InLa12Sn3 [P4/mmm, tetragonal], neutral Sn vacancy (V_Sn) (site 2 of 2), 32-atom supercell, elemental reference states by DFT-PBEsol => formation energy E_f 3.9 eV
Ta2VO6 [P-31m], neutral O vacancy, 27-atom cell, from the pure elements by DFT-HSE06 (remark: doubtful: it includes the strain energy of another functional's geometry) => formation energy E_f 6.3 eV
RbLiCrO4 [P31c], neutral Li vacancy, 42-atom cell, from the pure elements by DFT-PBEsol => formation energy E_f 5.4 eV
AlMoN2Ta2 [P2_1/m, monoclinic], neutral Al antisite on the Ta site (Al_Ta) (site 2 of 2), 24-atom supercell, elemental reference states by DFT (LDA) (remark: doubtful: it includes the strain energy of another functional's geometry) => formation energy E_f 0.4 eV
La3Sn2Zn2 [Immm, orthorhombic], neutral Sn vacancy (V_Sn), 35-atom supercell, elemental reference states by DFT-PBEsol => formation energy E_f 3.0 eV
Zn4SSeTe2 [R3m], neutral S-on-Te antisite (site 1 of 2), 32-atom cell, from the pure elements by vdW-DF-C09 (remark: doubtful: it includes the strain energy of another functional's geometry) => formation energy E_f -1.2 eV
GeSi5 [C2, monoclinic], neutral Si antisite on the Ge site (Si_Ge), 48-atom cell, Ge-rich growth conditions by DFT-HSE06 (remark: doubtful: it includes the strain energy of another functional's geometry) => formation energy E_f 0.0 eV
Ni2PdPt [P4/mmm, tetragonal], neutral Pd vacancy (V_Pd), 32-atom supercell, elemental reference states by DFT-r2SCAN (remark: doubtful: it includes the strain energy of another functional's geometry) => formation energy E_f 1.3 eV